Calculated properties

- AlGe2Bi (Cc): r2SCAN+rVV10 net moment 0.00 μB per atom
- Mg2CdSeS2 (Cmc21): r2SCAN calculated band gap 2.95 eV